Simulation summary

Q: What does MS1 give for Ni2PdS4 (Cmmm)?
A: The D(E) averaged from about 0.2 eV below to about 0.2 eV above E_F is 0.481 states/eV per atom.

Q: What does hybrid DFT (HSE06) give for Sr4PtPd (C2/m)?
A: The D(E) averaged from about 0.2 eV below to about 0.2 eV above E_F is 0.289 states/eV per atom.

Q: What does r2SCAN+D3(BJ) give for ZrAuCl6 (P-1)?
A: The D(E) averaged from about 0.2 eV below to about 0.2 eV above E_F is 0.565 states/eV per atom.

Task: estimate the DFT (PBEsol) result for RuCuAl2 (R3m).
Answer: D(E) averaged from about 0.2 eV below to about 0.2 eV above E_F 0.519 states/eV per atom, Voigt–Reuss–Hill shear modulus 65.07 GPa, VRH-averaged elastic modulus E 170.5 GPa, single-crystal elastic constant C11 225.3 GPa, single-crystal elastic constant C12 102.0 GPa and single-crystal elastic constant C13 103.3 GPa